Computed values

DFT-HSE06 predicts that the (111̄) O4 Ta1 Y1 surface (P2₁/c) (O-terminated, with O and O beneath, from the bulk band edges) has an ionization potential of 7.78 eV. r2SCAN with HSE06 band edges gives Sb on Se's site in BaB2Se6 (Cmce) (site 16g at 0.21 0.19 0.59, in the growth that favours it most) a formation energy with Fermi level in mid gap of 2.10 eV.